{"formula": "dissociation of adsorbed Ru(CH3C(CH)CHC(CH2)CH3) into Ru* and CH3C(CH)CHC(CH2)CH3* on Ru(0001)", "xc": "rev-vdW-DF2", "Ru-C distance in the transition state (breaking bond) [Å]": 3.18, "magnitude of the transition state's imaginary frequency (rigid slab) [cm-1]": 40, "net Bader charge on the adsorbate in the transition state [e]": -0.79, "zero-point correction to the forward barrier [eV]": -0.01}